Calculated properties

1. half-Heusler HfPtGe [F-43m], +3.6% uniaxial strain along [001]: LDA lowest optical phonon frequency at Γ (imaginary shown as negative) 162.1 cm^-1
2. tetragonal AuRhIn₂ [P4/mmm]: SevenNet-0 (machine-learned potential) (remark: without LO-TO splitting) top zone-centre optical mode 157 cm^-1
3. tetragonal Mg₃BN₃ [P4/mmm], Pmmm initial structure: r2SCAN lowest optical phonon frequency at Γ (imaginary shown as negative) 153.4 cm^-1, mean κ_lat (T = 300 K) 17.04 W/(m K), lattice thermal conductivity perpendicular to the c axis at 300 K 19.11 W/(m K), average lattice thermal conductivity of the isotopically pure crystal at 300 K 17.57 W/(m K)
4. tetragonal CaZn₃Ge [P4mm]: PET-OMat-S (machine-learned potential) G_H 35.83 GPa, modulus of elasticity (Hill average) 89.08 GPa, elastic constant C11 103.1 GPa, elastic constant C12 28.71 GPa, elastic constant C13 35.10 GPa, elastic constant C33 118.4 GPa
5. tetragonal Mg₂ZnCdS₄ [I-4]: PBEsol hole effective mass (harmonic mean over directions) 0.511 mₑ, G_H 20.74 GPa, modulus of elasticity (Hill average) 56.11 GPa, maximum zone-centre vibrational frequency of the computational cell 359.0 cm^-1, formation energy referenced to the I-42d phases of MgZnS₂ and MgCdS₂ 3.140 meV/atom, Hill-averaged Poisson ratio 0.353
6. 2H-AlP, pressure: 0.5 GPa: PET-MAD-S 1.6 (machine-learned potential) volume 20 A^3/atom
7. orthorhombic ZnGa₃Al₄ [Imm2]: LDA (remark: doubtful: it includes the strain energy of another functional's geometry) ΔE_f 0.1 eV atom⁻¹
8. SrMo2SiGeC [P4mm]: HSE06 volume 17 A^3/atom
9. cubic SrThF₆ [Fm-3m]: HSE06 calculated lowest direct bandgap 8.780 eV
10. rhombohedral Ti₂CO [R3m]: PBEsol density of electronic states g(E) within roughly 0.2 eV on either side of the Fermi level 0.213 states/eV per atom, Fermi velocity averaged over the Fermi surface 2.896 10⁵ m/s, G_H 151.7 GPa, modulus of elasticity (Hill average) 376.2 GPa, elastic constant C11 471.7 GPa, elastic constant C12 119.6 GPa
11. rhombohedral ordered SrS₀.₅Te₀.₅ [R3m], in the unit cell of Ba₂STe: PBEsol calculated lowest direct bandgap 1.718 eV
12. orthorhombic SrAl₂Te₂Se₂ [Pnc2]: AM05 electron effective mass m* 0.39 mₑ
13. rhombohedral BaSrPBr [R3m]: PET-OMAD-S (machine-learned potential) ΔE_f -1.6 eV atom⁻¹
14. L12 Pt₃In [Pm-3m]: PET-OMat-S (machine-learned potential) (remark: without LO-TO splitting) top zone-centre optical mode 175 cm^-1
15. tetragonal ZnGa₂SiAs₄ [I-42m], ε_biax = +2% in the (100) plane: OFR2 strain energy 6.205 meV/atom, mean in-plane stress σ_∥ (positive = tensile) 2.340 GPa
16. orthorhombic Ga₃AlP₂Bi₂ [Amm2]: TASK (remark: doubtful: the gap is so narrow that the bands may be inverted) hole effective mass (harmonic mean over directions) 0.059 mₑ